DFT results

Crystal & System & Theory & Result \\
\hline
gaseous B(CF3)3⁻ & doublet, anion of: tris(trifluoromethyl)borane & ωB97X-D3(BJ) & q$_{Hirshfeld}$(B) -0.12 e; Hirshfeld charge on each trifluoromethyl ligand -0.29 e; B Hirshfeld spin population 0.57; Hirshfeld spin population on each trifluoromethyl ligand 0.14 \\
gaseous BF(OH2)⁻ & doublet, in loosely held pieces, anion of: aquafluoroboron & ωB97X-D3(BJ) & q$_{Hirshfeld}$(B) -0.14 e; q$_{Hirshfeld}$(F) -0.27 e; B Hirshfeld spin population 0.77; F Hirshfeld spin population 0.11 \\